Compound  Space group  Case  Functional  Calculated band gap [eV]
Ga7AlTe2Se6  P3m1  +1% uniaxial strain along [1-100]  rev-vdW-DF2  0.4